Calculated properties

PBEsol gives MgZn2S3 (space group P-3m1) a V/N of 16.4 Å³ per atom.